{"compound": "BaCu2PAs", "space_group": "I4mm", "system": "(100) surface, 8.2 Å film", "method": "r2SCAN meta-GGA", "electron work function [eV]": 4.15}